{"formula": "chalcopyrite zinc germanium phosphide", "case": "-1.5% biaxial strain parallel to (110), zero out-of-plane strain", "xc": "PBEsol", "average electron effective mass [m₀]": 0.35}
{"formula": "C₁₃H₁₀N₄O₅", "sg": "C2", "case": "biaxially strained by -3% in the (010) plane", "xc": "rVV10", "remark": "doubtful", "average electron effective mass [m₀]": 3.63}
{"formula": "vacancy-ordered double perovskite Rb₂SeBr₆", "sg": "Fm3̄m", "case": "-1.2% strain applied along the [111] axis", "xc": "HSE06", "remark": "doubtful", "average electron effective mass [m₀]": 0.41}
{"formula": "Au2CO3", "sg": "P21/m", "xc": "r2SCAN", "average electron effective mass [m₀]": 0.85}
{"formula": "Ba5SnS6", "sg": "C2/m", "xc": "r2SCAN", "remark": "doubtful", "average electron effective mass [m₀]": 0.46}
{"formula": "RbCrTe₂O₈", "sg": "P3̄", "xc": "r2SCAN", "average electron effective mass [m₀]": 0.61}
{"formula": "Sr₄Ca₂SnGeS₈", "sg": "C2/m", "xc": "PBEsol", "average electron effective mass [m₀]": 0.43}
{"formula": "Pb3Te2Br2", "sg": "C2/m", "xc": "PBEsol", "average electron effective mass [m₀]": 0.22}
{"formula": "SrGe2I6", "sg": "C2/m", "case": "-2% biaxial strain in the (001) plane", "xc": "r2SCAN", "average electron effective mass [m₀]": 0.46}
{"formula": "MgTlO₆I", "sg": "P312", "xc": "r2SCAN", "average electron effective mass [m₀]": 0.23}
{"formula": "Zn₂PN₃", "sg": "Cmce", "xc": "GLLB-SC", "average electron effective mass [m₀]": 0.32}
{"formula": "Na₂ScBiSe₂S₂", "sg": "P2/m", "case": "biaxially strained by +1% in the (001) plane", "xc": "v2-sregTM", "remark": "doubtful", "average electron effective mass [m₀]": 0.83}